When SnSiO4 in P321, no. 150 (on the lattice of GeSiO4) is calculated with r2SCAN meta-GGA, the mean electron effective mass is 0.44 m_e.
We ran GLLB-SC on RuGa3 in P42/mnm, no. 136 and found that its mean electron effective mass is 0.77 m_e.
We ran DFT-LDA on GeBr4 in P-43m, no. 215 (+1.5% biaxial strain in the (001) plane) and found that its mean electron effective mass is 0.36 m_e.
We ran DFT (PBEsol) on SnS2 in Fd-3m, no. 227 and found that its mean electron effective mass is 0.40 m_e.
We ran r2SCAN+rVV10 on As4S3Te3 in R3m, no. 160 and found that its mean electron effective mass is 0.23 m_e.
When BaPbZr2O6 in Pmm2 (+3% biaxial strain in the (001) plane, other dimensions held) is calculated with vdW-DF (remark: doubtful), the mean electron effective mass is 0.74 m_e.
We ran rev-vdW-DF2 on Sn2Ge2Se3Te in Pm, no. 6 (+1.6% uniaxial strain along [010], other dimensions held) and found that its mean electron effective mass is 0.29 m_e.
When Mg2GaAl3O8 in Cm, no. 8 is calculated with PBE+D3(BJ), the mean electron effective mass is 0.33 m_e.
We ran DFT (PBEsol) on YSc3Al2N6 in C2, no. 5 (-1% biaxial strain in the (001) plane) (remark: doubtful) and found that its mean electron effective mass is 0.29 m_e.
We ran DFT (PBEsol) on SrCaSn2O6 in Imm2, no. 44 and found that its mean electron effective mass is 0.35 m_e.
We ran AM05 on 2H-SiC and found that its mean electron effective mass is 0.36 m_e. Experimentally, SiC (alpha, wurtzite, P63mc) has an electron mass of 0.6 m_e (300 K).
We ran GLLB-SC on cubic AlAs (+1% biaxial strain in the (001) plane) (remark: doubtful: the result may have an error that comes from the set-up or the analysis) and found that its mean electron effective mass is 0.35 m_e. When unstrained AlAs (F-43m) is measured, the electron mass is 0.71 m_e (density-of-states, X minimum).
When GaAlSb2 in P-4m2 is calculated with WC, the mean electron effective mass is 0.11 m_e.
We ran DFT-LDA on cubic perovskite KPbBr3 in Pm-3m and found that its mean electron effective mass is 0.18 m_e.
We ran DFT-LDA on Ge2SSe in Pmn21, no. 31 and found that its mean electron effective mass is 0.28 m_e.
When Sr2ScNbO6 in P4/mmm, no. 123 is calculated with AM05, the mean electron effective mass is 0.41 m_e.
When Pb2BiTaO6 in Amm2 (+1% biaxial strain in the (001) plane) is calculated with DFT (PBEsol), the mean electron effective mass is 0.53 m_e.
When CsPt2Se3 in R-3m, no. 166 (-0.5% biaxial strain in the (0001) plane) is calculated with DFT (PBE), the mean electron effective mass is 0.41 m_e.
When K2SrC2O6 in R-3m, no. 166 is calculated with DFT (PBEsol) (remark: doubtful), the mean electron effective mass is 0.68 m_e.
We ran DFT (PBEsol) on Cs3Cl2Br in Immm, no. 71 (-2.4% uniaxial strain along [100]) and found that its mean electron effective mass is 0.39 m_e.
When InAl3N4 in Cm is calculated with PBE+D3(BJ), the mean electron effective mass is 0.24 m_e.
We ran PW91 on ScInO3 in R3c (on the lattice of ScBiO3) and found that its mean electron effective mass is 0.37 m_e.
We ran PW91 on a free-standing 2D crystal of GeSe (+0.75% biaxial strain in its plane) and found that its mean electron effective mass is 0.21 m_e.
When Cd7HgTe8 in Cm, no. 8 is calculated with DFT (PBEsol), the mean electron effective mass is 0.04 m_e.